trigonal Sn5Si7 (P3m1, no. 156), neutral missing Sn atom (site 5 of 5), tin-rich, 36 atoms/cell
functional: DFT-PBE
E_form: 2.93 eV

GeBi2Te4 (R3m), sheet, 1 layer
functional: DFT (LDA)
E_f: -0.10 eV per atom